Computed values

pristine AlN(10-10) after adsorption of 6.5 HF/nm² (0.93 nm² supercell) was studied in r²SCAN+rVV10, where its vacuum level shift relative to the unmodified surface, referenced to the electrostatic potential deep in the slab equals 2.24 eV.
Within rev-vdW-DF2//r²SCAN+rVV10, bare buckled-dimer Ge(100), p(2×2) cell, following fluorine adsorption to 7.8 × 10¹⁴ cm⁻² (1.28 nm² supercell) (remark: a rebuilt layer, which a real surface needn't reach; r2SCAN+rVV10 missed its lab check on level shifts) is found to have a vacuum level shift relative to the unmodified surface, referenced to the electrostatic potential deep in the slab of 1.97 eV.
Within r²SCAN+rVV10, hydroxylated α-Al2O3(0001), with 15.3 bridging OH per nm², after adsorbing 2.9 HCl per nm² (1.37 nm² cell) is found to have a vacuum level shift relative to the unmodified surface, referenced to the electrostatic potential deep in the slab of 2.63 eV.
α-cristobalite SiO2(101) with an initial single-silanol density of 4.9 nm⁻², following HCl adsorption at 3.7 nm⁻² (1.63 nm² supercell) was studied in r²SCAN+rVV10, where its vacuum level shift relative to the unmodified surface, referenced to the electrostatic potential deep in the slab equals 1.03 eV.
Within rev-vdW-DF2//r²SCAN+rVV10, a rearranged form of hydroxylated hexagonal La2O3(0001), with OH, after adsorbing 3.3 HCl per nm² (1.20 nm² cell) (remark: a rebuilt layer, which a real surface needn't reach) is found to have a vacuum level shift relative to the unmodified surface, referenced to the electrostatic potential deep in the slab of 2.17 eV.
monolayer MoS2 with 5.7 S per nm² replaced by F (1.40 nm² supercell) was studied in rev-vdW-DF2//r²SCAN+rVV10 (remark: a rebuilt layer, which a real surface needn't reach), where its vacuum level shift relative to the unmodified surface, referenced to the electrostatic potential deep in the slab equals -0.20 eV.
HCl/m-HfO2(-111) at a coverage of 3.1 HCl per nm², starting from the clean surface (1.31 nm² supercell) was studied in r²SCAN+rVV10 (remark: a rebuilt layer, which a real surface needn't reach), where its vacuum level shift relative to the unmodified surface, referenced to the electrostatic potential deep in the slab equals 0.73 eV.
β-Si3N4(0001) with 6.0 OH and 6.0 NH per nm², in which Cl has replaced 4.0 OH per nm² (1.50 nm² supercell) was studied in RPBE//r²SCAN+rVV10 (remark: the starting surface has a lower form), where its vacuum level shift relative to the unmodified surface, referenced to the electrostatic potential deep in the slab equals -0.12 eV.
Within rev-vdW-DF2//r²SCAN+rVV10, bare buckled-dimer Si(100), p(2×2) cell, following fluorine adsorption to 5.1 × 10¹⁴ cm⁻² (1.18 nm² supercell) (remark: r2SCAN+rVV10 missed its lab check on level shifts) is found to have a vacuum level shift relative to the unmodified surface, referenced to the electrostatic potential deep in the slab of 0.93 eV.
Within HSE06//r²SCAN+rVV10, initially bare a-InGaZnO4 after replacement of 7.7 O/nm² with F (2 F per O replaced) (1.16 nm² supercell) (remark: a rebuilt layer, which a real surface needn't reach; one patch of a glass that a learned potential made) is found to have a vacuum level shift relative to the unmodified surface, referenced to the electrostatic potential deep in the slab of 1.32 eV.
Within rev-vdW-DF2//r²SCAN+rVV10, hydroxylated wurtzite ZnO(0001), with 5.6 bridging OH per nm², after adsorbing 5.5 HCl per nm² (1.08 nm² cell) (remark: a rebuilt layer, which a real surface needn't reach; the polar slab has an unscreened field) is found to have a vacuum level shift relative to the unmodified surface, referenced to the electrostatic potential deep in the slab of 2.67 eV.
initially bare InP(110), after adsorbing 1.4 F per nm² (1.47 nm² cell) was studied in RPBE//r²SCAN+rVV10 (remark: r2SCAN+rVV10 missed its lab check on level shifts), where its vacuum level shift relative to the unmodified surface, referenced to the electrostatic potential deep in the slab equals 0.39 eV.
initially clean anatase TiO2(101) after substitution of 5.2 O atoms per nm², each by 2 Br (1.16 nm² supercell) was studied in rev-vdW-DF2//r²SCAN+rVV10 (remark: a rebuilt layer, which a real surface needn't reach), where its vacuum level shift relative to the unmodified surface, referenced to the electrostatic potential deep in the slab equals 0.93 eV.
pristine GaN(10-10) after adsorption of 2.0 HF/nm² (0.99 nm² supercell) was studied in HSE06//r²SCAN+rVV10, where its vacuum level shift relative to the unmodified surface, referenced to the electrostatic potential deep in the slab equals 0.84 eV.
SnO2(110) (rutile, fluorinated, initial terminal F: 4.7 nm⁻², initial bridging F: 4.7 nm⁻², HF adsorbed: 6.2 nm⁻²) (1.29 nm² supercell) was studied in RPBE//r²SCAN+rVV10 (remark: a rebuilt layer, which a real surface needn't reach; sensitive to the slab's thickness), where its vacuum level shift relative to the unmodified surface, referenced to the electrostatic potential deep in the slab equals -1.31 eV.
initially bare monoclinic ZrO2(-111), after adsorbing 1.5 HF per nm² (1.33 nm² cell) was studied in HSE06//r²SCAN+rVV10, where its vacuum level shift relative to the unmodified surface, referenced to the electrostatic potential deep in the slab equals -0.23 eV.